Simulation summary

PBEsol predicts that Zr6WPd intermetallic (space group I4/mmm) has a min. optical phonon freq. at Γ (imag. as negative) of 99.29 1/cm.
MACE-MPA-0 (machine-learned potential) gives TaCd (space group Cmme) a min. optical phonon freq. at Γ (imag. as negative) of 25.58 1/cm.
PET-OMat-S (machine-learned potential) gives MgNi2Sb (space group Fm-3m) a min. optical phonon freq. at Γ (imag. as negative) of 101.2 1/cm.
PET-OMat-S (machine-learned potential) gives Os6BSi2 (space group P-62m) a min. optical phonon freq. at Γ (imag. as negative) of 40.45 1/cm.